First-principles data

According to r²SCAN, Cu2RhZr (I4/mmm, No. 139) has a small-sphere absorption in water over the 400–700 nm range of 6.7 μm²/μm³ and a small-sphere absorption in water over the 700–1350 nm range of 4.5 μm²/μm³. According to r²SCAN, Ti4SiC2Sb (P-6m2, No. 187) has a small-sphere absorption in water over the 400–700 nm range of 14 μm²/μm³ and a small-sphere absorption in water over the 700–1350 nm range of 6.5 μm²/μm³.